DFT results

- AlGaN2(010) [Pmc21] [wurtzite (10-10)]/InGaN2(100) [Pmc21] [wurtzite (11-20)], fit 2: r2SCAN+rVV10 with HSE06 band edges hole barrier from AlGaN2 into InGaN2 -0.791 eV, electron barrier from InGaN2 into AlGaN2 2.00 eV
- Fm-3m SrCl2(111) on P63mc InN(11-20): r2SCAN+rVV10 work of separation per unit area 0.653 J/m^2, closest atomic contact across the interface 2.59 angstrom, interface dipole barrier 0.0908 eV
- CaAg(001) [Cmcm] grown on NaCl(100) [Fm-3m]: r2SCAN+rVV10 closest atomic contact across the interface 2.96 angstrom, interface dipole barrier 1.26 eV
- SrS(100) [Fm-3m]/AlSb(110) [F-43m]: r2SCAN+rVV10 with HSE06 band edges hole barrier from SrS into AlSb -1.80 eV, electron barrier from AlSb into SrS 0.0614 eV
- SrO(100) [Fm-3m] grown on AlAs(110) [F-43m], fit 2: r2SCAN+rVV10 work of separation per unit area 0.705 J/m^2, closest atomic contact across the interface 1.76 angstrom, interface dipole barrier -2.23 eV
- MgPSe3 on PtO2: r2SCAN+rVV10 interlayer binding energy 14.6 meV Å⁻², d_int 3.13 angstrom, interfacial dipole step ΔV -0.164 eV
- P-31m Ta2N(10-10) on P42/nmc ZrO2(100), fit 2: r2SCAN+rVV10 with HSE06 band edges (remark: this method failed a lab check: a barrier's change between two metals on one substrate) n-type barrier height 1.42 eV, p-type barrier height 4.27 eV
- Fm-3m MgO(100) on P4/nmm NdOBr(001): r2SCAN+rVV10 work of separation per unit area 0.291 J/m^2, closest atomic contact across the interface 3.13 angstrom, interface dipole barrier 0.174 eV